crystal & system & theory & remark & heaped or upright minus flat-lying energy difference [eV] \\
\hline
Zn_3 on unpassivated Ge(100) p(2×2) (buckled-dimer reconstruction) & unreacted with the surface & rev-vdW-DF2 & the same calculation in r2SCAN+rVV10 missed its lab check; may include a change of the surface itself & 0.61 \\